{"compound": "sodium hydride", "space_group": "Fm-3m", "method": "GLLB-SC", "calculated E_g [eV]": 7.93}